{"compound": "Ti4N2PSb", "space_group": "P-6m2, hexagonal", "system": "O_P defect, 1 in 4", "method": "HISS", "density of states within about 0.4 eV of the Fermi level [states/eV per atom]": 0.397}
{"compound": "LaYGe3", "space_group": "C2/c", "system": "Lu substituting for Y, 1 in 6", "method": "SG4", "density of states within about 0.4 eV of the Fermi level [states/eV per atom]": 0.522}
{"compound": "TaHf2S4Se2", "space_group": "P-1, triclinic", "system": "Cl_Se defect, 1 in 8", "method": "r2SCAN", "density of states within about 0.4 eV of the Fermi level [states/eV per atom]": 0.285}
{"compound": "Ba15ZrCa8Au8", "space_group": "I4mm", "method": "HSE06", "density of states within about 0.4 eV of the Fermi level [states/eV per atom]": 0.832}
{"compound": "Mo2V2S3Se5", "space_group": "P3m1", "system": "Fe substituting for V (next to 6 Se), 1 in 6", "method": "rev-vdW-DF2", "density of states within about 0.4 eV of the Fermi level [states/eV per atom]": 0.317, "spin polarisation near the Fermi level [%]": -12.12, "net spin moment of the cell [μB]": 2.098, "largest spin moment on one atom [μB]": 0.669}
{"compound": "Hf2TaNbO8", "space_group": "Cmm2", "method": "HSE06", "density of states within about 0.4 eV of the Fermi level [states/eV per atom]": 0.419}
{"compound": "ScMg15", "space_group": "P-6m2, hexagonal", "system": "Zn_Mg defect (site 3 of 5), 1 in 45", "method": "PBEsol", "density of states within about 0.4 eV of the Fermi level [states/eV per atom]": 0.494}
{"compound": "Ti10Ga6N", "space_group": "P-31m", "system": "Sn substituting for Ti (site 1 of 3), 1 in 20", "method": "r2SCAN+SOC", "density of states within about 0.4 eV of the Fermi level [states/eV per atom]": 0.829}
{"compound": "AlCuTi4", "space_group": "P4/mmm, tetragonal", "method": "r2SCAN+rVV10", "density of states within about 0.4 eV of the Fermi level [states/eV per atom]": 0.820}
{"compound": "Sn2GeSi9", "space_group": "P3m1, trigonal", "system": "Al_Ge defect, 1 in 4", "method": "HSE06", "density of states within about 0.4 eV of the Fermi level [states/eV per atom]": 0.059}
{"compound": "W2SeTe3", "system": "Vac_W^× defect (next to 2 Se, 4 Te and 2 W) in a sheet, 36-atom cell", "method": "HSE06", "density of states within about 0.4 eV of the Fermi level [states/eV per atom]": 0.135}
{"compound": "Ni5Pt3", "space_group": "Cmmm, orthorhombic", "system": "Pd_Pt defect (next to 8 Ni and 4 Pt), 1 in 12", "method": "N12", "density of states within about 0.4 eV of the Fermi level [states/eV per atom]": 1.583, "spin polarisation near the Fermi level [%]": -40.46, "net spin moment of the cell [μB]": 15.76, "largest spin moment on one atom [μB]": 0.644}
{"compound": "W2NbTa", "space_group": "Fm-3m, cubic", "method": "r2SCAN", "density of states within about 0.4 eV of the Fermi level [states/eV per atom]": 0.750}
{"compound": "Al8C3N4", "space_group": "R-3m", "system": "Mg substituting for Al (next to 3 C), 1 in 24", "method": "HISS", "density of states within about 0.4 eV of the Fermi level [states/eV per atom]": 0.102}
{"compound": "Al2Cu2Ni", "space_group": "R-3m, rhombohedral", "system": "Co_Ni defect, 1 in 7", "method": "r2SCAN+rVV10", "density of states within about 0.4 eV of the Fermi level [states/eV per atom]": 0.491, "spin polarisation near the Fermi level [%]": -29.14, "net spin moment of the cell [μB]": 4.716, "largest spin moment on one atom [μB]": 2.040}
{"compound": "ZrTiMoCu", "space_group": "F-43m", "system": "Mn substituting for Ti, 1 in 8", "method": "r2SCAN", "density of states within about 0.4 eV of the Fermi level [states/eV per atom]": 0.706, "spin polarisation near the Fermi level [%]": 4.43, "net spin moment of the cell [μB]": 4.728, "largest spin moment on one atom [μB]": 3.786}
{"compound": "Mg3Au2Zn", "space_group": "P4/mmm", "system": "Hg substituting for Au, 1 in 16", "method": "PBEsol", "density of states within about 0.4 eV of the Fermi level [states/eV per atom]": 0.297}
{"compound": "Zn3Ni8Zr", "space_group": "P3m1, trigonal", "method": "LDA", "density of states within about 0.4 eV of the Fermi level [states/eV per atom]": 1.002}
{"compound": "Nb2ZrN3", "space_group": "R32, rhombohedral", "method": "AM05", "density of states within about 0.4 eV of the Fermi level [states/eV per atom]": 0.338}
{"compound": "Al8Pt", "space_group": "I4/mmm, tetragonal", "method": "HSE06", "density of states within about 0.4 eV of the Fermi level [states/eV per atom]": 0.340}
{"compound": "MoZrS2Te2", "space_group": "Cm, monoclinic", "method": "rev-vdW-DF2", "density of states within about 0.4 eV of the Fermi level [states/eV per atom]": 0.638}
{"compound": "TaIrCo", "space_group": "P63/mmc", "system": "Nb substituting for Ta, 25% Nb", "method": "GAM", "density of states within about 0.4 eV of the Fermi level [states/eV per atom]": 0.728}
{"compound": "V2Ta3CN4", "space_group": "P-6m2, hexagonal", "system": "Zr_Ta defect (site 1 of 2), 1 in 12", "method": "r2SCAN", "density of states within about 0.4 eV of the Fermi level [states/eV per atom]": 0.435}
{"compound": "AlB2-type NbB2", "space_group": "P6/mmm, hexagonal", "system": "Pt_Nb defect, 1 in 8", "method": "PBEsol", "density of states within about 0.4 eV of the Fermi level [states/eV per atom]": 0.309}